Computed values

Compound, Case, Method, Remark, Result
β-Si3N4(0001) with 6.0 NH2 and 6.0 NH per nm², "surface N atom (bonded to 3 Si, and to Hf of the adsorbate; 1.2 Å below the adsorbate-free surface's top heavy atom) beside the adsorbed product of the step N-H* + N-Hf(NEtMe)3* → (N)2Hf(NEtMe)2* + HNEtMe (earlier: Hf(NEtMe)4 binds at N-H and loses NEtMe as HNEtMe), coverage 0.67 per nm²", r2SCAN ΔSCF on r2SCAN+rVV10 geometries, "its lab check passed, but had no case like this; the product may have lower forms", N 1s XPS peak position on a binding-energy scale zeroed at the adsorbate-free surface's vacuum level and calibrated with one measured line 400.71 eV; N 1s relative binding energy (substrate line set to zero) 0.29 eV; initial-state contribution to the N 1s core-level shift relative to the substrate peak 0.28 eV; final-state (screening) contribution to the N 1s binding energy shift from the substrate line 0.01 eV
α-cristobalite SiO2(101) slab with single (Q3) silanols at a coverage of 4.9 nm⁻², "N atom (in a molecule with no bond to the surface; bonded to H, C and N; donating an H bond to O) of intact adsorbed 1,2,4-triazole, adsorbate coverage of 0.61 per nm²", HSE06 ΔSCF on r2SCAN+rVV10 geometries, "its lab check passed, but had no case like this", N 1s XPS peak position on a binding-energy scale zeroed at the adsorbate-free surface's vacuum level and calibrated with one measured line 407.62 eV